DFT results

CaCd2 [Imma], r2SCAN structure, axes a < b < c
functional: r²SCAN + spin-orbit coupling + Boltzmann transport with a constant mean free path
remark: the same calculation in r2SCAN missed its lab check; a component's sign depends on the scattering that is assumed
low-field ordinary Hall constant at 295 K for a field applied along the a direction (positive if hole-like): 0.798 ×10⁻¹⁰ m³/C
ordinary RH at 295 K (H ∥ b, low-field limit, negative if electron-like): 0.019 ×10⁻¹⁰ m³/C
ordinary Hall resistivity per unit field ρH/B at 295 K for weak B along c (negative for electron-like conduction): -0.302 ×10⁻¹⁰ m³/C
ordinary Hall effect (OHE) coefficient averaged over orientations at 295 K (weak field, negative for electrons): 0.172 ×10⁻¹⁰ m³/C

CH3C* ⟶ CH2C* + H* dissociation on the mixed Ru/Si-terminated (110) facet of RuSi (CsCl type)
functional: r²SCAN+rVV10//rev-vdW-DF2
remark: not checked against measurements
reaction energy with each species adsorbed separately: 0.00 eV

amorphous indium gallium oxide with an atomic In:Ga ratio of 3:1, H atom (of a hydroxyl; nearest O at 0.992 and 1.70 Å; its O has Ga at 1.86 Å (which has 4 O), In at 2.19 Å (6 O)) at an O vacancy holding two H (charge +2; as one H on metal and a hydroxyl; the missing O was bonded to 1 In and 2 Ga; nearest metals Ga at 1.7 Å, Ga at 2.2 Å, In at 2.4 Å, In at 3.2 Å and Ga at 3.4 Å)
functional: HSE06 on r²SCAN geometries
remark: such values missed their lab check, which had only other elements; a learned potential made the glass; includes a lasting rearrangement of the glass
²H QCC (C_Q): 0.216 MHz
electric field gradient asymmetry parameter: 0.05

Ge (Fd-3m) with Sb on 1.56% of the Ge sites (6.8×10²⁰ cm⁻³), periodic array of neutral dopants, at the undoped r2SCAN lattice, no spin-orbit coupling, conduction band edge taken at L
functional: HSE06 on r²SCAN geometries
remark: not checked against measurements
Fermi energy referenced to the CBM (RBA, dopant-free host, same electron density): 0.401 eV
D(EF) for rigid bands of the pure host at matched electron density: 4.5e+21 per eV per cm³

gas-phase ion-pair formation e⁻ + BMeCl2 → BMeCl⁺ + Cl⁻ + e⁻
functional: CCSD(T)//ωB97X-D3(BJ)
remark: not checked against measurements
reaction threshold energy from thermochemistry at 0 K: 8.35 eV

amorphous multicomponent oxide with In, Ga and Zn cations in a mole ratio of 3:2:1, O atom (bonded to 2 In and 1 Ga at 1.82 to 2.12 Å) (the lower in coupling of 2 such), pristine structure from quench run 1
functional: HSE06 on r²SCAN geometries
remark: such values missed their lab check; a learned potential made the glass
nuclear quadrupole coupling constant C_Q of ¹⁷O: 5.71 MHz

bixbyite In2O3, ruthenium dopant on an indium site, charge +2, spin 3/2, on the In site with 6 O at a mean 2.18 Å, about S6 symmetry, nucleus: Ru with 6 O at 1.96 to 1.97 Å, part of the defect and with the most spin
functional: HSE
remark: not checked against measurements
¹⁰¹Ru nuclear quadrupole coupling constant e²qQ/h: 52.9 MHz
asymmetry parameter η: 0.00

amorphous multicomponent oxide with In, Ga and Zn cations in a mole ratio of 2:1:1, In atom (neighbours O at 2.11, 2.13, 2.15, 2.21 and 2.30 Å; nearest metal Ga at 3.04 Å; 2.28 Å from the defect) at an O vacancy (charge +1; the missing O was bonded to 2 In and 2 Zn; nearest metals In at 2.1 Å, Zn at 2.2 Å, In at 2.3 Å, Zn at 2.5 Å and Zn at 3.5 Å)
functional: HSE06 on r²SCAN geometries
remark: not checked against measurements; a learned potential made the glass; it may ionize in a larger cell; this method's Ga and In couplings were 30 to 70% too small in two measured radicals; the isotropic part lacks core polarization; this form is never the stable one in HSE06
isotropic hyperfine parameter a for In-115: 831 MHz
weakest principal hyperfine coupling to the indium-115 nucleus: 807 MHz
principal value of A(¹¹⁵In) with the second-largest magnitude: 808 MHz
A_max(¹¹⁵In) (hyperfine principal value of largest magnitude): 877 MHz

dissociative electron ionisation of an isolated FeH2(CO) molecule giving neutral FeH(CO), H⁺ and 2 outgoing electrons
functional: CCSD(T)//ωB97X-D3(BJ)
remark: not checked against measurements; a ground state's spin is unsure
reaction threshold energy from thermochemistry at 0 K: 15.47 eV

low-density amorphous structure of InGaZnO4 at 5.24 grams per cubic centimetre, O atom (bonded to 2 In and 1 Zn; 4.00 Å from the defect) at an O vacancy holding two H (charge +2; as one H on metal and a hydroxyl; the missing O was bonded to 2 Ga and 1 Zn; nearest metals Ga at 1.8 Å, Zn at 2.0 Å, Ga at 2.7 Å, Zn at 3.1 Å and Zn at 3.6 Å)
functional: HSE06 on r²SCAN geometries
remark: such values missed their lab check; a learned potential made the glass
nuclear quadrupole coupling constant C_Q of ¹⁷O: -3.12 MHz

the third intermediate in the aqueous cleavage of the Si-N bond of Si(NHSiH3)(NH2)2-NH2 (a cluster model of silicon nitride) by acid hydrolysis with H3O⁺, 3 further explicit waters, etchant at 1 mol/L, associative path; at this point: adduct
functional: ωB97M-V/SMD//B3LYP-D4
Wiberg bond index of the Si–N bond to the leaving group: 0.43
IAO-derived charge of the silicon center: 1.74 e
leaving-nitrogen IAO charge: -0.76 e
Wiberg bond index of the newly formed Si–O bond: 0.74

amorphous HfO2 with 6.7 Br per nm² put in place of OH, relative to a starting surface with 6.7 OH per nm², removal of one surface atom as HfBr4(g), 1.20 nm² supercell
functional: rev-vdW-DF2//r²SCAN+rVV10
remark: not checked against measurements; a rebuilt layer, which a real surface needn't reach; an upper bound; one patch of a glass that a learned potential made
lowest-energy removal cost among the sites examined, any ligands taken off the surface: 3.32 eV

gaseous In(PH3), name: (phosphine)indium
functional: ωB97M-V//ωB97X-D3(BJ)
remark: not checked against measurements
vertical ionization energy: 5.27 eV
adiabatic ionisation energy: 5.16 eV
vertical electron affinity: 0.20 eV
AEA: 0.29 eV
VDE (anion): 0.29 eV

an isolated pair of neutral Na and Ag atoms, lowest electronic state found
functional: scalar-relativistic r²SCAN
energy of the next electron configuration found above the lowest at 0.2 Å separation: 0.95 eV
energy of the next electron configuration found above the lowest at 0.25 Å separation: 0.83 eV
energy of the next electron configuration found above the lowest at 0.3 Å separation: 0.76 eV
energy of the next electron configuration found above the lowest at 0.35 Å separation: 0.81 eV
energy of the next electron configuration found above the lowest at 0.4 Å separation: 0.03 eV
energy of the next electron configuration found above the lowest at 0.45 Å separation: 0.31 eV

amorphous multicomponent oxide with In, Ga and Zn cations in a mole ratio of 4:2:3, Zn atom (neighbours O at 1.90, 1.91, 2.07 and 2.42 Å; nearest metal Zn at 2.85 Å; 2.22 Å from the defect) at an O vacancy (charge +1; the missing O was bonded to 1 In, 1 Ga and 2 Zn; nearest metals Ga at 1.9 Å, Zn at 2.2 Å, Zn at 2.2 Å, In at 2.9 Å and Ga at 3.2 Å)
functional: r²SCAN
remark: not checked against measurements; a learned potential made the glass; the isotropic part lacks core polarization; this form is never the stable one in HSE06
isotropic ⁶⁷Zn hyperfine coupling constant: 42.5 MHz
⁶⁷Zn hyperfine principal value (smallest in magnitude): 37.6 MHz
⁶⁷Zn hyperfine tensor eigenvalue of second-largest magnitude: 38.5 MHz
largest-magnitude principal value of the ⁶⁷Zn hyperfine tensor: 51.4 MHz

rutile-structured TiO2 with 2 aluminum substituted for titanium and 1 missing oxygen atom per 12 formula units, stress-free Pm cell, most stable ordering found, in the frame of the ideal rutile cell with a ≤ b
functional: GGA-PBEsol
remark: not checked against measurements; the cell is polar, so this may be a frozen ferroelectric's response; undoped rutile TiO2 comes out much too soft; includes local shifts around the defects
ionic polarization P_ion (nominal charges): 8.4 μC/cm²